compound; case; functional; remark; ¹⁷O QCC (C_Q) [MHz]
a-InGaZnO4 (cooling rate 270 K/ps); "O atom (bonded to 1 In, 1 Ga and 1 Zn; 3.36 Å from the defect) at interstitial H (charge -1; as a hydroxyl; nearest metals Zn at 2.1 Å, Ga at 2.3 Å, Ga at 2.5 Å, In at 2.9 Å and In at 3.2 Å)"; LAK on r2SCAN geometries; "such values missed their lab check; a learned potential made the glass; metals trap two of the electrons, and in HSE06 such forms are almost never as stable as charge +1; includes a lasting rearrangement of the glass"; 3.67